Simulation summary

Formula  Space group  System  Theory  Result
ordered W$_{0.25}$Mo$_{0.75}$S$_{0.5}$Te$_{1.5}$  Imm2  neutral antisite tellurium on the molybdenum sublattice (next to 6 Te), cell size N$_{atoms}$ = 24  hybrid DFT (HSE06)  calculated gap between the highest occupied and lowest unoccupied levels 0.000 eV
Cd$_{4}$FeOSe$_{4}$  I-4  (100) slab, 4.5 Å thick layer  DFT-PBEsol  E$_{surf}$ 0.54 J m⁻²
SrZnOTe  P6$_{3}$mc  neutral antisite zinc on the strontium sublattice, cell size N$_{atoms}$ = 32  HSEsol  calculated max. energy gap near E$_{F}$ 2.253 eV; calculated gap between the highest occupied and lowest unoccupied levels 2.253 eV
RbMnO4  Pnma  -  HSE12s  calculated E$_{g}$ 3.67 eV
Sc$_{6}$As$_{2}$P$_{3}$S  P-1  yttrium incorporated on the scandium sublattice (next to 1 As, 3 P and 2 S), 1 out of 18  hybrid DFT (HSE06)  average DOS within approximately ±0.4 eV of the Fermi level 0.159 states/eV per atom
Hf$_{5}$Ta$_{2}$C$_{7}$  C2/m  boron incorporated on the carbon sublattice (site 4 of 4), 1 out of 21  DFT-PBEsol  average DOS within approximately ±0.4 eV of the Fermi level 0.232 states/eV per atom
diyttrium carbide  P-3m1  (11-20) slab, 7.1 Å thick layer  DFT (r2SCAN)  average DOS within approximately ±0.2 eV of the Fermi level 0.492 states/eV per atom
Mg3Cd5Te8  Pm  -  hybrid DFT (HSE06)  calculated max. energy gap near E$_{F}$ 2.020 eV; calculated gap between the highest occupied and lowest unoccupied levels 2.020 eV
Sr$_{2}$CaAg$_{2}$Al$_{7}$  C2/m  neutral strontium self-interstitial, cell size N$_{atoms}$ = 36  DFT-PBEsol  average DOS within approximately ±0.4 eV of the Fermi level 0.396 states/eV per atom
HfSn$_{2}$S$_{6}$  -  bismuth incorporated on the tin sublattice in a sheet, 1 out of 8  sX-LDA  calculated max. energy gap near E$_{F}$ 0.693 eV; highest spin magnetic moment among all atomic sites 0.099 μB
Ca2Zn7Al  P-4m2  neutral Ca vacancy, 30-atom cell, from the pure elements  DFT (r2SCAN)  defect formation energy 3.18 eV
ordered In$_{0.6}$Ga$_{0.4}$As$_{0.8}$Sb$_{0.2}$  R3m  (11-20) slab, 4.2 Å thick layer  r2SCAN+rVV10  EA 3.66 eV